Computed values

| Crystal | Space group | Method | Volume [Å³/atom] |
|---|---|---|---|
| V6PdSn | P3 | HSE06 | 14.1 |